Computed values

- Ag2MgGeSe4 in I-4, interstitial Pd: r2SCAN+rVV10, against HSE06's band edges EC − ED 1.36 eV, energy separation between the deepest defect level and the nearest band edge 0.22 eV
- Cu10Hg3S20Sn5Zn2 in C2, substitutional Ni on the Cu site: r2SCAN, against HSE06's band edges EC − ED 0.19 eV, energy separation between the deepest defect level and the nearest band edge 0.19 eV, classical capture barrier 1.32 eV, acceptor-related photoluminescence band maximum ħω_max 0.60 eV
- n = 3 Ruddlesden–Popper O10Sr4Ti3, substitutional Cs on the Sr site: r2SCAN, against HSE06's band edges EC − ED 2.38 eV, defect acceptor level above the valence band edge 0.98 eV, energy separation between the deepest defect level and the nearest band edge 0.98 eV, peak emission energy Eem of the defect 1.32 eV, classical capture barrier 0.33 eV
- wurtzite InSb in P63mc, substitutional Ti on the In site: r2SCAN+rVV10, against HSE06's band edges EC − ED 0.22 eV, energy separation between the deepest defect level and the nearest band edge 0.15 eV